{"formula": "C4MgN4S4Zn", "sg": "I-4", "xc": "r2SCAN", "remark": "doubtful", "hole effective mass m_h* harmonically averaged over directions [m0]": 5.469}
{"formula": "CsLi2O4V", "sg": "I-42m", "xc": "r2SCAN", "ΔH_f [eV atom⁻¹]": -2.33}
{"formula": "FeIr3", "sg": "R-3m", "xc": "PBEsol", "density of states within about 0.4 eV of the Fermi energy [states/eV per atom]": 1.230, "spin polarization around the Fermi energy [%]": 4.72, "largest on-site spin moment [μB]": 0.853}
{"formula": "Ca4Se5Sr2Te", "sg": "C2", "case": "sheared by +2.25% between the [100] and [010] axes", "xc": "r2SCAN", "total energy per atom referenced to zero strain [meV/atom]": 1.399, "shearing stress (τ) [GPa]": 0.693}
{"formula": "AgGa2Y3", "sg": "P4/mmm", "xc": "PET-OMat-S (machine-learned potential)", "lowest Γ-point phonon frequency excluding acoustic modes (imaginary reported as negative) [cm^-1]": 71.62}
{"formula": "BiSF", "sg": "P63mc", "xc": "PBEsol+SOC", "average volume per atom [Å³ per atom]": 21.2}
{"formula": "NiPtS4", "sg": "C2/m", "xc": "optB88-vdW", "bulk modulus [GPa]": 57}
{"formula": "Au2KPSe4", "sg": "I222", "case": "1.5 GPa", "xc": "evGW0@r2SCAN", "computed energy gap [eV]": 1.96}
{"formula": "PdSn2", "sg": "Fm-3m", "xc": "r2SCAN", "remark": "doubtful", "density of states within about 0.4 eV of the Fermi energy [states/eV per atom]": 0.343}
{"formula": "La3In2Si", "sg": "P-3m1", "xc": "PBEsol", "average volume per atom [Å³ per atom]": 27.5}
{"formula": "AuInSn2", "sg": "P4mm", "xc": "r2SCAN", "average volume per atom [Å³ per atom]": 24.0}
{"formula": "GeS2", "sg": "Fdd2", "case": "uniaxial [010] strain of +1.6%", "xc": "r2SCAN", "computed E_g (direct) [eV]": 2.883}
{"formula": "GeHfS6Zr", "sg": "P3m1", "xc": "rVV10", "remark": "doubtful: the gap is so narrow that the bands may be inverted", "hole effective mass m_h* harmonically averaged over directions [m0]": 0.516}
{"formula": "GeSiC2", "sg": "P-6m2", "xc": "revPBE0", "computed E_g (direct) [eV]": 3.122}
{"formula": "Si3Sn", "sg": "P-6m2", "xc": "r2SCAN", "average volume per atom [Å³ per atom]": 23.5}
{"formula": "Sb2Se5Si2Te", "sg": "P1", "xc": "HSE06+D3(BJ)", "computed E_g (direct) [eV]": 0.870}
{"formula": "zinc-blende InSb", "sg": "F-43m", "lab value": "a = 6.48 Å (cubic), density = 5.77 g/cm³ (300 K)", "xc": "r2SCAN", "length of lattice vector a [angstrom]": 6.556, "crystallographic density D_x [g/cm3]": 5.578, "average nearest-neighbor distance [angstrom]": 2.839, "minimum first-shell coordination distance d_min of In [angstrom]": 2.839, "maximum first-shell In–neighbour separation r_max [angstrom]": 2.839}
{"formula": "NiPdV4", "sg": "P2/m", "xc": "SevenNet-0 (machine-learned potential)", "maximum zone-centre vibrational frequency of the computational cell [cm^-1]": 243.9}
{"formula": "fluorite-type AuIn2", "case": "uniaxial [110] strain of +0.75%", "lab value": "unstrained AuIn2 (Fm-3m): band gap = 0 eV (a metal, no gap)", "xc": "SOGGA11", "computed energy gap [eV]": 0.00}
{"formula": "CMo2N2Ti", "sg": "P3m1", "xc": "mBEEF", "remark": "doubtful: the cells may be in different spin or electronic states, so their differences needn't come from the stated change", "density of states within about 0.2 eV of the Fermi energy [states/eV per atom]": 0.251}
{"formula": "Ge4S3Se4Sn3", "sg": "R3m", "xc": "BEEF-vdW", "remark": "doubtful: it relaxed to a cell whose proportions differ from the given one's by over 8%", "computed energy gap [eV]": 0.19}
{"formula": "CMoN4Nb4", "sg": "P3m1", "xc": "PBEsol", "stiffness matrix element C33 [GPa]": 784.5, "stiffness matrix element C44 [GPa]": 200.7, "polycrystalline Poisson's ratio ν (Hill average)": 0.237, "polycrystalline P-wave velocity [km/s]": 8.594, "v_t (polycrystal) [km/s]": 5.047, "Debye temperature (elastic) [K]": 758.0}
{"formula": "InAl3P2Sb2", "sg": "R3m", "case": "+1% biaxial strain in the (0001) plane", "xc": "PET-OMat-S (machine-learned potential)", "lowest Γ-point phonon frequency excluding acoustic modes (imaginary reported as negative) [cm^-1]": 41.21}
{"formula": "Nb2Te", "sg": "P4/nmm", "xc": "r2SCAN+D3(BJ)", "crystallographic density D_x [g/cm3]": 8.132, "average nearest-neighbor distance [angstrom]": 2.857, "length of lattice vector a [angstrom]": 3.473, "c [angstrom]": 10.61, "average Nb-site bond length (first coordination sphere) [angstrom]": 3.081}
{"formula": "fergusonite LuNbO4", "xc": "SCAN+rVV10", "average volume per atom [Å³ per atom]": 11.7}
{"formula": "ScInAl2N4", "sg": "P-4m2", "xc": "r2SCAN", "average volume per atom [Å³ per atom]": 12.6}
{"formula": "Pd3Se2", "sg": "R32", "case": "7.5 GPa", "xc": "HSEsol", "computed energy gap [eV]": 0.00}
{"formula": "OS3Si2", "sg": "C2", "case": "biaxial ε_∥ = +2%, (010) plane", "xc": "r2SCAN", "computed E_g (direct) [eV]": 3.764}
{"formula": "LaIrSn3", "sg": "I4mm", "xc": "r2SCAN", "stiffness matrix element C33 [GPa]": 139.6, "stiffness matrix element C44 [GPa]": 17.54, "polycrystalline Poisson's ratio ν (Hill average)": 0.349, "polycrystalline P-wave velocity [km/s]": 3.730, "v_t (polycrystal) [km/s]": 1.796, "Debye temperature (elastic) [K]": 204.8}
{"formula": "Hf2SSe5Ti", "sg": "Cm", "case": "6 GPa", "xc": "rVV10", "average volume per atom [Å³ per atom]": 21.6}
{"formula": "Cu2YZn3", "sg": "P6/mmm", "xc": "SevenNet-l3i5 (machine-learned potential)", "ΔH_f [eV atom⁻¹]": -0.32}
{"formula": "HfMoN6Ti4", "sg": "P4/mmm", "xc": "optB88-vdW", "density of states within about 0.4 eV of the Fermi energy [states/eV per atom]": 0.495}